atomic oxygen occupying a subsurface interstice of the stepped Ru(10-15) facet, O: 1.0 at./nm², strongest-binding site 2.15–4.3 Å deep; RPBE on rescaled rev-vdW-DF2 geometries (remark: the same calculation in rev-vdW-DF2 missed its lab check on pure metals); absorption energy E_abs (O from gaseous H2O minus H2, negative values exothermic): 3.64 eV; relative energy vs. surface O: 4.19 eV
bare monoclinic HfO2(-111), Cl atom (in Cl2Hf; bonded to Hf, and to Hf of the surface) of the adsorbed product of the step HfCl3* → HfCl2* + Cl* (earlier: HfCl4 dissociates at its bond to Cl), coverage 0.76 per nm²; r2SCAN on r2SCAN+rVV10 geometries (remark: the product may have lower forms); atoms-in-molecules (AIM) charge on Cl in the ground state: -0.68 e; Bader atomic charge q(Cl) in the core-hole final state, hole charge counted: 0.05 e; increase in the adsorbate's Bader electron population with the core hole (an overestimate of the charge transfer): 0.25
antipolar orthorhombic Hf0.5Zr0.5O2 (space group Pbca) in which gadolinium substitutes for 6.25% of the cations and fluorine for 3.12% of the anions, zero stress, one Hf15Zr15Gd2O62F2 special quasirandom structure (SQS); PBEsol (remark: not checked against measurements); shortest pseudocubic lattice parameter: 5.030 angstrom; intermediate pseudo-cubic cell parameter: 5.089 angstrom; largest pseudocubic lattice parameter: 5.254 angstrom
cubic PtAl (P2_13); RPBE + defect scattering theory (remark: not checked against measurements; this defect holds the excess only above a site fraction of about 6e-06 at 400 °C; only the initial slope, as a whole at.% may add far less; may not be converged with the cell's size); Δρ_0 per at.% excess Al, Al_Pt antisite-compensated, dilute limit: 31.7 μΩ cm
SiH2I2 on clean α-Al2O3(0001), adsorbed without dissociation, 0.73/nm²; RPBE-D3//r2SCAN+rVV10 (remark: not checked against measurements; at best metastable, as a reacted form is lower in r2SCAN+rVV10); adsorption energy E_ads (negative = exothermic): -1.36 eV
bare W(110), O atom (bonded to 3 W of the surface) of reacted CO2 (split into CO (on W) and O (on W)), coverage 0.88 per nm²; PBEsol ΔSCF on r2SCAN+rVV10 geometries (remark: its lab check passed, but had no case like this; other products may be lower); binding energy E_b of the oxygen 1s level with respect to the Fermi energy after calibration to one experimental line: 530.84 eV
amorphous form of InGaZnO4, O atom (of a hydroxyl; neighbours Ga at 1.89 Å (which has 4 O), Zn at 2.01 Å (5 O); H at 0.971 Å; 0.97 Å from the defect) at interstitial H (charge +1; as a hydroxyl; nearest metals Zn at 2.2 Å, Ga at 2.4 Å, In at 2.7 Å, Ga at 2.8 Å and In at 2.9 Å), convolved with a 1 eV broadening function, energies calibrated on the observed peak of ZnO; r2SCAN with half a core hole (remark: not checked against measurements; a learned potential made the glass); oxygen K-edge photoabsorption cross section at peak 1 of 3: 1.19 Mb; absolute height of the 2nd of 3 peaks in the oxygen K-edge absorption spectrum: 1.25 Mb; O K-edge XAS peak height (absolute cross section, 3rd of 3 peaks): 0.58 Mb
gaseous InMe3(NCMe), name: (acetonitrile)trimethylindium; r2SCAN-D4//ωB97X-D3(BJ) (remark: not checked against measurements); ionisation energy (vertical): 7.82 eV; AIE: 6.92 eV; adiabatic EA: 0.32 eV; vertical photodetachment energy of the anion: 1.75 eV
gas-phase reaction SiF4(OH2) → SiF4 + H2O; PBE0-D3(BJ) (remark: a ligand is only loosely held); r(Si-O), leaving ligand, reactant geometry: 2.833 angstrom; total Mayer-Wiberg bond order to the leaving ligand: 0.06; q_Bader(leaving ligand) in the reactant: 0.02 e; bond snapping energy (electronic, unrelaxed fragments): 21 kJ mol⁻¹
wurtzite zinc(II) oxide (P6_3mc), H in an interstitial position, q = +1, defect density 1×10²⁰ cm⁻³, RTA at 300 K, without phonon-carrier scattering; PBEsol (partly with r2SCAN force constants) + T-matrix and Boltzmann transport (remark: the same calculation in r2SCAN missed its lab check on dopants that give free carriers; the defect's scattering is probably a little low; rough, as an atom is too loosely held to be harmonic); ν at 50% cumulative κ_L: 2.3 THz; phonon mean free path ℓ at which the normalised accumulated κ is 50%: 57 nm
the gas-phase abstraction MoO2Cl2 + H → MoO2Cl + HCl; transition-state theory with Eckart tunneling on r2SCAN-D4//ωB97X-D3(BJ) (remark: not checked against measurements; a lower saddle may exist); base-10 logarithm of the limiting high-pressure rate constant k_∞ in cm³ molecule⁻¹ s⁻¹ at 100 °C: -10.5; base-10 logarithm of the limiting high-pressure rate constant k_∞ in cm³ molecule⁻¹ s⁻¹ at 200 °C: -10.5; base-10 logarithm of the limiting high-pressure rate constant k_∞ in cm³ molecule⁻¹ s⁻¹ at 300 °C: -10.5; base-10 logarithm of the limiting high-pressure rate constant k_∞ in cm³ molecule⁻¹ s⁻¹ at 400 °C: -10.5
Nb3Al (Pm-3n), interstitial Cl; RPBE + defect scattering theory (remark: not checked against measurements; the lattice has imaginary phonons in one or more functionals; may not be converged with the cell's size; a host atom left its site as it relaxed; may depend on the cell's size; another form has nearly the same energy); dilute-limit defect resistivity per at.%: 58.0 μΩ cm per at.%
H-occupied O vacancy in amorphous In-Zn oxide with In:Zn = 2:1, charge state -1, H–Zn bond 1.56 Å, H–In bonds 1.99 and 2.36 Å, shortest H–O distance 2.53 Å; r2SCAN (remark: a learned potential made the glass; this method's wavenumbers just missed their lab check); highest-frequency H vibrational mode (harmonic): 1747 1/cm; Bader charge on H: -0.43 e
Rh3Pb2S2 (R-3m), r2SCAN structure; LAK; ballistic-limit conductance per cross-sectional area, current crossing the (0001) plane: 0.281 ×10¹⁵ S/m²; ballistic-limit conductance per cross-sectional area, current crossing the (10-10) plane: 0.330 ×10¹⁵ S/m²; ballistic-limit conductance per cross-sectional area, current crossing the (11-20) plane: 0.329 ×10¹⁵ S/m²; ballistic-limit conductance per cross-sectional area, current crossing the (10-11) plane: 0.332 ×10¹⁵ S/m²
non-crystalline SiO2 with free OH at an areal density of 1.4 nm⁻², etch step (*O)3SiF + HF(g) → (*O)2SiF2 + *OH (HF breaking the Si-O back bond), cleavage of the 1.66 Å bond of the Si initially coordinated by F at 1.58 Å and O at 1.62, 1.64 and 1.66 Å, cell area 1.45 nm²; HSE06-D3(BJ)//r2SCAN+rVV10 with a ωB97M-V cluster correction (remark: not checked against measurements; one patch of a glass that a learned potential made; one site of one small amorphous model; the surface is metastable, as it has a lower form); adsorption energy ΔE_ads of the unreacted species (more negative = more strongly bound): -0.40 eV; energy change on forming the product from the separated reactants: -1.87 eV
orthorhombic Mg5In2 (Ibam), c < a < b setting; r2SCAN; lattice parameter a: 7.310 angstrom; lattice parameter b: 14.083 angstrom; cell length c: 6.220 angstrom
2×1 reconstruction of the Si0.5Ge0.5 (100) surface terminated with one chlorine per dimerized atom, reaction Cl* + SiH2Cl2 → H* + SiHCl3, supercell area of 1.22 nm²; HSE06-D3(BJ)//r2SCAN+rVV10 (remark: not checked against measurements; one random arrangement of the alloy); ΔE_rxn (separated reactants → adsorbed products): -0.67 eV; overall energy change of reaction from isolated reactants to isolated products: -0.25 eV; byproduct desorption energy, E_des: 0.42 eV
reaction MoF5(gas) + 5/2 HCHO(gas) ⟶ Mo(solid) + 5/2 CO(gas) + 5 HF(gas); ωB97M(2) with measured sublimation enthalpies (remark: the same calculation in ωB97M-V missed its lab check); Δ_rH(298 K): -0.44 eV
TiCl4 on clean tetragonal SrTiO3(001) with an outermost TiO2 layer, adsorbed without dissociation, 0.83/nm²; rev-vdW-DF2//r2SCAN+rVV10 (remark: not checked against measurements; partly dissociated, with a bond stretched by over 18%; the real surface's reconstruction is left out; at best metastable, as a reacted form is lower in r2SCAN+rVV10; a bond of the surface opens); adsorption energy E_ads (negative = exothermic): -2.74 eV
Si(001)-(2×1):H surface, apart from the reacting sites, reaction SiHCl3(g) → SiHCl2* + Cl* (dissociative adsorption) at the two atoms of one dimer (bare Si and bare Si), surface supercell of 2.36 nm²; HSE06-D3(BJ)//r2SCAN+rVV10 (remark: r2SCAN+rVV10 missed its lab check on barriers); E_a (relative to the adsorbed state): 0.14 eV; transition-state energy relative to the separated reactants: -0.39 eV; reverse barrier: 2.25 eV; overall energy barrier (largest rise from any state to a later one): 0.14 eV
3C-silicon carbide (F-43m), Ni-for-Si substitution, net magnetization 0 μB (q = +2), 1 μB (q = +1); HSE06 (remark: such energies were too low in their lab check); vertical PL energy, conduction band electron captured by the defect at q = +2: 1.89 eV; E_opt (vertical), hole photoionization to the valence band from charge +2: 0.34 eV
amorphous In-Zn-O with In:Zn = 1:3, O atom (bonded to 1 In and 3 Zn; 2.47 Å from the defect) at interstitial H (charge -1; as H on metal; nearest metals Zn at 1.6 Å, Zn at 1.8 Å, Zn at 1.8 Å, Zn at 2.5 Å and Zn at 3.3 Å); HSE06 on r2SCAN geometries (remark: such values missed their lab check; a learned potential made the glass; usually not the lowest form at this charge); C_Q(¹⁷O): 1.87 MHz
hexagonal titanium (P6_3/mmc), under [0001] uniaxial tensile stress; r2SCAN (remark: not checked against measurements; in r2SCAN the structure is unstable, or nearly so, even before it's strained; another distortion may set in much earlier; sensitive to the electronic smearing; earlier instabilities weren't tested); nominal tensile strain at the stress maximum: 42.5 %
cubic nickel monoaluminide (Pm-3m), vacancy-mediated migration of Li, Al-site substitutional–vacancy pair, vacancy also on the Al site; RPBE on r2SCAN geometries (remark: not checked against measurements; an upper bound; activation energies built on it missed their lab check); activation energy for migration in three dimensions: 1.82 eV; energy of the highest solute–vacancy exchange transition state above the lowest-energy solute–vacancy pair: 1.40 eV